First-principles data

Mg<sub>2</sub>Rh<sub>5</sub>AlB<sub>2</sub> in P4/mbm; r²SCAN; incompressibility: 197 GPa
VFe2AlB4 in Pmmm; r²SCAN; incompressibility: 242 GPa